Simulation summary

crystal	case	method	remark	quadrupole coupling C_Q of ¹⁷O [MHz]
low-density a-InGaZnO4 (ρ = 5.53 g/cm³)	O atom (bonded to 1 In, 1 Ga and 1 Zn; 2.69 Å from the defect) at an O vacancy (charge 0; the missing O was bonded to 2 In and 1 Ga; nearest metals Ga at 1.8 Å, In at 1.8 Å, In at 2.7 Å, Ga at 2.9 Å and Zn at 3.3 Å)	LAK on r2SCAN geometries	such values missed their lab check; a learned potential made the glass	-2.47